We ran PBEsol on AlGa [Amm2] (3 + 3 superlattice) and found that its average volume per atom is 17.5 Å³ per atom.

When TiNiIn [P63/mmc] is calculated with MACE-MPA-0 (machine-learned potential), the Hill shear modulus is 40.04 GPa, the polycrystalline Young's modulus (Hill) is 108.6 GPa, the C11 is 220.3 GPa, the C12 is 149.6 GPa, the C13 is 68.60 GPa and the C33 is 164.9 GPa.

When ordered In0.75Ga0.25Se0.5S0.5 [Pm, No. 6] is calculated with PBEsol, the formation energy per atom is -0.49 eV atom⁻¹.

When Sc6Ru4FeCo [P4/mmm, No. 123] (1 + 1 superlattice) is calculated with WC, the spin polarisation in the vicinity of the Fermi level is -21.95 % and the largest local spin magnetic moment μ_spin is 1.676 Bohr magnetons.

When Mg3ZnSe2S2 [Pm] (2 + 2 superlattice) is calculated with GW (G0W0 from PBEsol), the median optical transition energy E_med is 7.752 eV.

When Fe2Co4ZnSi [P4/mmm, No. 123] (1 + 1 superlattice) is calculated with WC, the net magnetic moment μ is 1.24 μB per atom.

We ran rev-vdW-DF2 on a free-standing 2D crystal of PbAt2 (two layers, turned 180°, At over At) and found that its ionization energy is 5.97 eV.

We ran MACE-MPA-0 (machine-learned potential) on Ge2SnPbC2 [Pmm2] (2 + 2 superlattice) (remark: doubtful: the cells may differ in a second way, such as a distortion that only some of them made, so their differences needn't come from the stated change) and found that its average volume per atom is 19.4 Å³ per atom.

We ran r2SCAN on W4BC [Pca2_1, No. 29] (2 + 2 superlattice) and found that its average distance from B to its 6 nearest neighbors is 2.147 Å.

When Zr2Ti2Ag [Cmmm] (1 + 1 superlattice) is calculated with HSE06, the calculated band gap is 0.00 eV.

When Cr4Ga [I4/m, No. 87] is calculated with PET-OMat-S (machine-learned potential), the B_0 is 196 GPa.

We ran HSE06 on InBiTeSe [R3m, No. 160] (1 + 1 superlattice) (remark: doubtful) and found that its m_e* is 0.12 m_e.

When ordered TaZrInAl0.5Ga0.5 [P4mm, No. 99] (1 + 1 superlattice) is calculated with HSE06, the B_0 is 128 GPa.

When CsLuTe2 [R-3m, No. 166] is calculated with r²SCAN+D3(BJ), the reciprocal of the direction-averaged inverse hole effective mass is 0.337 m_e.

We ran vdW-DF-cx on BaSr2TeSeS [P1, No. 1] (1 + 1 superlattice) and found that its reciprocal of the direction-averaged inverse hole effective mass is 0.480 m_e.

We ran LDA on BaGe2 [P-3m1, No. 164] and found that its average DOS within approximately ±0.4 eV of the Fermi level is 0.194 states/eV per atom.